Simulation summary

Task: estimate the PET-MAD, by classical dynamics at 300 K result for Ba2PtAg (P21/m) (temperature: 1600).
Answer: linear thermal expansivity at 300 K by molecular dynamics using a universal machine-learned force field 19.6 ×10⁻⁶ K⁻¹